Computed values

| Compound | Space group | Functional | Remark | ΔE_mix vs. Pm-3m Pd3Pb and Pm-3m Pd3Sn [meV atom⁻¹] |
|---|---|---|---|---|
| Pd6SnPb | Fm-3m | WC | doubtful: it includes the strain energy of another functional's geometry | 4.502 |